Calculations on V<sub>2</sub>RuC [R-3m, no. 166] with r²SCAN yield a colour CIELAB (L*) of 83, a colour CIELAB (a*) of -2, a colour CIELAB (b*) of 1 and a colour CIELAB (C*) of 2.
Calculations on Ni3Pt2Ga8 [Cmmm] with r²SCAN yield a resistivity times mean free path along worst axis of 14.0 ×10⁻¹⁶ Ω m².
With r²SCAN, we obtain for RhPd<sub>4</sub>In<sub>5</sub> [P4/mmm, no. 123] a plasma frequency of 6.49 eV, a rms Fermi velocity of 8.96 ×10⁵ m/s, a resistivity times mean free path of 11.0 ×10⁻¹⁶ Ω m², a lowest plasma frequency of 6.13 eV, a highest plasma frequency of 6.66 eV and a resistivity times mean free path along best axis of 10.2 ×10⁻¹⁶ Ω m².
With r²SCAN+rVV10, we obtain for CuSb<sub>2</sub>Xe<sub>4</sub>F<sub>20</sub> [I-4, no. 82] an electron density of states mass of 15 m_e, an effective density of conduction states at 300 K of 1.5e+21 per cm³, a distance to the next conduction band of its spin of 0.79 eV, a distance to the conduction bottom of the other spin of 0.78 eV, a hole mass of 47 m_e and a hole density of states mass of 10 m_e.
With r²SCAN, we obtain for yttrium tantalate [Cmc2<sub>1</sub>, no. 36] an electron mass (along a) of 0.65 m_e, an electron mass (along c) of 5.7 m_e and an electron mass (along b) of 9.4 m_e.
Calculations on Zr<sub>4</sub>ZnC<sub>3</sub> [P6<sub>3</sub>/mmc, no. 194] with r²SCAN yield a wavelength (dip in reflectance) of 600 nm and a reflectance (dip in reflectance) of 35 %.
Calculations on RbK2Tl3Br6 [No. 12] with r²SCAN+rVV10 yield an electron mass (at 21° from [101]) of 0.38 m_e, an electron mass (along b) of 0.39 m_e and an electron mass (at 20° from [10−1]) of 0.69 m_e.
With r²SCAN, we obtain for HfW<sub>2</sub>Mn<sub>9</sub> [R-3m, no. 166] a shear modulus of 90.8 GPa, a Young's modulus of 211 GPa, a Poisson ratio of 0.16, a density of 10.5 g/cm³, a hydrostatic bulk modulus of 104 GPa and a universal anisotropy index of 0.01.